{"compound": "triclinic intermetallic Mn5FePt2Ni8", "space_group": "P-1, No. 2", "system": "biaxial ε∥ = -1%, (001) plane", "method": "DFT (r2SCAN)", "remark": "doubtful", "elastic strain energy [meV/atom]": 2.561, "⟨σ∥⟩ (tension positive) [GPa]": -3.365}
{"compound": "monoclinic intermetallic PtCu", "space_group": "C2, No. 5", "system": "biaxial ε∥ = -3.6%, (100) plane", "method": "r²SCAN+rVV10", "remark": "doubtful: the average over energy may be far from the value at the Fermi level itself, and can even change the other way", "electronic DOS in a window of about ±0.2 eV centered on the Fermi energy [states/eV per atom]": 0.598}
{"compound": "rhombohedral magnesium tungsten oxide Mg3WO6", "space_group": "R3, No. 146", "method": "DFT (r2SCAN)", "compression modulus [GPa]": 162}
{"compound": "triclinic C9H8BrNO", "space_group": "P-1, No. 2", "system": "P = 4 GPa", "method": "HSE06+D3(BJ)", "calculated VBM–CBM gap [eV]": 3.88}
{"compound": "monoclinic hafnium titanium telluride Hf2TiTe6", "space_group": "C2/m, No. 12", "method": "SevenNet-0 (machine-learned potential)", "remark": "doubtful: it includes the strain energy of another functional's geometry", "ΔHf [eV atom⁻¹]": -0.80}
{"compound": "ZrCuAl", "space_group": "Imma", "method": "hybrid DFT (HSE06)", "ΔHf [eV atom⁻¹]": -0.44}
{"compound": "tetragonal intermetallic Li2MgCdBi2", "space_group": "P-4m2, No. 115", "method": "hybrid DFT (HSE06)", "atomic volume [Å^3/atom]": 26.2}
{"compound": "tetragonal intermetallic Ti4CoCu8Al3", "space_group": "P4/mmm, No. 123", "system": "biaxial ε∥ = -1.6%, (001) plane", "method": "DFT (r2SCAN)", "remark": "doubtful", "elastic strain energy [meV/atom]": 2.917, "⟨σ∥⟩ (tension positive) [GPa]": -2.271}